Computed values

| Formula | Space group | Functional | Result |
|---|---|---|---|
| NaOsCl5 | C2/c | r2SCAN+rVV10 | electric field gradient Vzz at Na -0.64 ×10²¹ V/m²; electric field gradient asymmetry η at the sodium nucleus 0.82; modulus of the sodium nuclear quadrupole coupling e²Qq/h 1.60 MHz; highest NQR transition frequency for Na 0.886 MHz |
| PtBaAsO6 | P312 | DFT (r2SCAN) | average Bader volume of Ba 26.0 Å^3; average Bader volume of Pt 12.3 Å^3; average Bader volume of As 6.0 Å^3; average Bader volume of O 14.3 Å^3 |
| Y3Ir2Sn3 intermetallic | Cmcm | DFT (r2SCAN) | electronic DOS at the Fermi energy 0.48 per eV per atom |
| SnVF4 (tin vanadium fluoride) | Cmmm | r2SCAN+U | number of electrons in occupied 5s states per Sn atom 1.8; barycentre of the filled part of the Sn 5s band referenced to the valence band edge Ev -5.46 eV; number of electrons in occupied 5p states per Sn atom 0.7; barycentre of the filled part of the Sn 5p band referenced to the valence band edge Ev -7.00 eV; number of electrons in occupied 3d states per V atom 3.4; barycentre of the filled part of the V 3d band referenced to the valence band edge Ev -0.86 eV |